Simulation summary

bare C54-TiSi2(001), surface Ti atom (bonded to H and 8 Si, and to C and Si of the adsorbate; level with the adsorbate-free surface's top heavy atom) beside reacted SiMe3(OMe) (split into C3H9Si (on Si and Ti) and CH3O (on Ti)), coverage 0.64 per nm² by RPBE ΔSCF on r2SCAN+rVV10 geometries (remark: its lab check passed, but had no case like this; the thin slab distorts; the surface is metastable, as it has a lower form; other products may be lower) -> Ti 2p3/2 chemical shift referenced to the substrate's own Ti 2p3/2 line 0.45 eV
hydroxylated anatase TiO2(001) at a terminal OH coverage of 4.7 nm⁻², surface Ti atom (bonded to 6 O; 1.4 Å below the adsorbate-free surface's top heavy atom; one of 2 alike) beside intact adsorbed HfF4, adsorbate coverage of 0.78 per nm² by HSE06 ΔSCF on r2SCAN+rVV10 geometries (remark: its lab check passed, but had no case like this; the real surface's full reconstruction is left out; less sure for a transition metal in a compound) -> Ti 2p3/2 chemical shift referenced to the substrate's own Ti 2p3/2 line -0.14 eV